Calculated properties

Task: estimate the PBEsol+DMFT result for BaMoSe3 in Pm-3m.
Answer: max. long-lived d moment (PM state) 0.632 μ_B, largest instantaneous d-shell magnetic moment 1.923 μ_B and quasiparticle mass enhancement 1.399

Task: estimate the PBEsol+DMFT result for Fe4SnC2Se in P-6m2.
Answer: max. long-lived d moment (PM state) 1.182 μ_B, largest instantaneous d-shell magnetic moment 2.077 μ_B and quasiparticle mass enhancement 2.197

Task: estimate the PBEsol+DMFT result for NbRuIr2 in P4/mmm.
Answer: max. long-lived d moment (PM state) 0.130 μ_B, largest instantaneous d-shell magnetic moment 1.695 μ_B and quasiparticle mass enhancement 1.091

Task: estimate the PBEsol+DMFT result for CrTi3C2N2 in P-6m2.
Answer: max. long-lived d moment (PM state) 1.576 μ_B, largest instantaneous d-shell magnetic moment 2.344 μ_B and quasiparticle mass enhancement 2.788

Q: What does PBEsol+DMFT give for RhCo3 in P-6m2?
A: The max. long-lived d moment (PM state) is 0.808 μ_B, the largest instantaneous d-shell magnetic moment is 1.655 μ_B and the quasiparticle mass enhancement is 2.170.

Task: estimate the PBEsol+DMFT result for Sc4TaTiCo6 in I4/mmm.
Answer: max. long-lived d moment (PM state) 0.389 μ_B, largest instantaneous d-shell magnetic moment 1.602 μ_B and quasiparticle mass enhancement 1.625

Task: estimate the PBEsol+DMFT result for γ-Ni (+1% biaxial strain in the (110) plane).
Answer: max. long-lived d moment (PM state) 0.316 μ_B, largest instantaneous d-shell magnetic moment 1.040 μ_B and quasiparticle mass enhancement 2.252

Q: What does PBEsol+DMFT give for Mn4N in Pm-3m?
A: The max. long-lived d moment (PM state) is 3.010 μ_B and the largest instantaneous d-shell magnetic moment is 3.364 μ_B.

Task: estimate the PBEsol+DMFT result for CoNi3 in P-6m2 (+1% biaxial strain in the (0001) plane).
Answer: max. long-lived d moment (PM state) 1.039 μ_B, largest instantaneous d-shell magnetic moment 1.697 μ_B and quasiparticle mass enhancement 2.406

Q: What does PBEsol+DMFT give for TaMnPd6 in P4/mmm (at 5 GPa)?
A: The max. long-lived d moment (PM state) is 4.119 μ_B and the largest instantaneous d-shell magnetic moment is 4.192 μ_B.

Q: What does PBEsol+DMFT give for BaCr2O4 in I4_1/amd (on the lattice of BaMo2O4)?
A: The max. long-lived d moment (PM state) is 3.005 μ_B and the largest instantaneous d-shell magnetic moment is 3.132 μ_B.

Q: What does PBEsol+DMFT give for LiCa2RuO6 in I4/m (+0.8% uniaxial strain along [110])?
A: The max. long-lived d moment (PM state) is 0.525 μ_B, the largest instantaneous d-shell magnetic moment is 1.751 μ_B and the quasiparticle mass enhancement is 1.336.

Q: What does PBEsol+DMFT give for HgMn6Te7 in I-4m2?
A: The max. long-lived d moment (PM state) is 4.819 μ_B and the largest instantaneous d-shell magnetic moment is 4.838 μ_B.

Task: estimate the PBEsol+DMFT result for Pd2TeSeS2 in P1 (-1% biaxial strain in the (001) plane).
Answer: max. long-lived d moment (PM state) 0.020 μ_B and largest instantaneous d-shell magnetic moment 0.817 μ_B

Task: estimate the PBEsol+DMFT result for SrCaPd2O6 in Amm2 (-2.4% uniaxial strain along [010], other dimensions held).
Answer: max. long-lived d moment (PM state) 0.000 μ_B and largest instantaneous d-shell magnetic moment 1.113 μ_B

Task: estimate the PBEsol+DMFT result for MnGaGe in P4/nmm.
Answer: max. long-lived d moment (PM state) 1.841 μ_B and largest instantaneous d-shell magnetic moment 2.534 μ_B

Task: estimate the PBEsol+DMFT result for FeRhPt in I4mm (remark: not the ground state).
Answer: max. long-lived d moment (PM state) 2.245 μ_B and largest instantaneous d-shell magnetic moment 2.635 μ_B

Q: What does PBEsol+DMFT give for sulvanite Cu3VS4 in P-43m?
A: The max. long-lived d moment (PM state) is 0.000 μ_B and the largest instantaneous d-shell magnetic moment is 1.726 μ_B.

Task: estimate the PBEsol+DMFT result for Ru4Cu in I4/m.
Answer: max. long-lived d moment (PM state) 0.195 μ_B, largest instantaneous d-shell magnetic moment 1.603 μ_B and quasiparticle mass enhancement 1.264

Task: estimate the PBEsol+DMFT result for HfCo2Sn in P4/mmm.
Answer: max. long-lived d moment (PM state) 0.368 μ_B, largest instantaneous d-shell magnetic moment 1.429 μ_B and quasiparticle mass enhancement 1.645

Task: estimate the PBEsol+DMFT result for Co2FeAl in Fm-3m (+2.4% biaxial strain in the (110) plane).
Answer: max. long-lived d moment (PM state) 2.559 μ_B and largest instantaneous d-shell magnetic moment 2.773 μ_B

Q: What does PBEsol+DMFT give for NbMoW2Ru4Co8 in I4mm (at 5 GPa)?
A: The max. long-lived d moment (PM state) is 0.184 μ_B, the largest instantaneous d-shell magnetic moment is 1.762 μ_B and the quasiparticle mass enhancement is 1.367.

Task: estimate the PBEsol+DMFT result for CrTi2HfC2N2 in Cm (Cm order with 42% unlike pairs).
Answer: max. long-lived d moment (PM state) 2.377 μ_B and largest instantaneous d-shell magnetic moment 2.765 μ_B

Q: What does PBEsol+DMFT give for MnFe8Ni3 in Pmmm (at 5 GPa)?
A: The max. long-lived d moment (PM state) is 3.213 μ_B and the largest instantaneous d-shell magnetic moment is 3.456 μ_B.